First-principles data

At the hybrid DFT (HSE06) level, KNaTe [P4/nmm, no. 129] shows an E_f of -1.12 eV per atom.